{"formula": "Zr5C3N2", "sg": "R-3m, rhombohedral", "case": "point defect Zn_i", "xc": "r²SCAN", "binding energy of a single interstitial Zn atom [eV]": -6.23, "insertion voltage for a single Zn atom [V]": -3.11, "V(host + one Zn atom) − V(host) [Å³]": 15.7, "difference in total cell magnetic moment (with minus without one interstitial Zn atom) [μB]": 0.00}
{"formula": "gadolinium gallium garnet (Gd3Ga5O12)", "sg": "Ia-3d, cubic", "case": "point defect Zn_i", "xc": "r²SCAN", "remark": "with the framework broken", "binding energy of a single interstitial Zn atom [eV]": -4.76}
{"formula": "In5Pd3Ba2", "sg": "Ibam, orthorhombic", "case": "point defect Zn_i", "xc": "r²SCAN", "remark": "with the framework broken", "binding energy of a single interstitial Zn atom [eV]": -0.55}
{"formula": "Hg3BeSe4", "sg": "I-42m", "case": "interstitial Zn", "xc": "r2SCAN+rVV10", "remark": "with one Hg atom pushed out of its site, may include the filling of a band, with the framework broken", "binding energy of a single interstitial Zn atom [eV]": -0.82}
{"formula": "Zr8C4O3", "sg": "C2/m", "case": "interstitial Zn", "xc": "r²SCAN", "binding energy of a single interstitial Zn atom [eV]": -2.26, "insertion voltage for a single Zn atom [V]": -1.13, "V(host + one Zn atom) − V(host) [Å³]": 13.2, "difference in total cell magnetic moment (with minus without one interstitial Zn atom) [μB]": 0.00}
{"formula": "Pd2Ni13", "sg": "P-1, triclinic", "case": "point defect Zn_i", "xc": "r²SCAN", "remark": "with one Ni atom pushed out of its site, with the framework broken", "binding energy of a single interstitial Zn atom [eV]": -0.42}
{"formula": "Nb4SrO6", "sg": "P4/mmm, tetragonal", "case": "point defect Zn_i", "xc": "r²SCAN", "remark": "with one Nb atom pushed out of its site, with the framework broken", "binding energy of a single interstitial Zn atom [eV]": -3.82}
{"formula": "WC-type vanadium nitride", "case": "point defect Zn_i", "xc": "r²SCAN", "binding energy of a single interstitial Zn atom [eV]": -9.47, "insertion voltage for a single Zn atom [V]": -4.74, "V(host + one Zn atom) − V(host) [Å³]": 17.2, "difference in total cell magnetic moment (with minus without one interstitial Zn atom) [μB]": 0.00}